Computed values

rev-vdW-DF2 predicts that the band of the Si-O stretch of OH bonded to Si (the higher in wavenumber of 2 such; 2 modes per cell) at the reacting site after the step O-H* + Hf(NEtMe)4 → O-Hf(NEtMe)3* + HNEtMe on a-SiO2 with 4.1 surface OH sites per nm² (1.5 nm² cell) (remark: such values missed their lab check in r2SCAN+rVV10; one small patch, and a learned potential made the glass; the product may have lower forms) has an ω_harm (intensity-weighted mean) of 952 cm-1.